Calculated properties

compound, theory, remark, electron barrier height [eV], hole barrier height [eV]
cubic titanium carbide (100)/rhombohedral molybdenum disulfide (0001), r2SCAN+rVV10 with HSE06 band edges, this method failed a lab check: a barrier's change between two metals on one substrate, 0.407, 1.00